Simulation summary

Compound, Functional, Closest atomic contact across the interface [angstrom], Potential step due to the interface dipole [eV]
Cs(110) (Im3̄m)/BP(110) (F4̄3m), r2SCAN+rVV10, 3.22, -2.67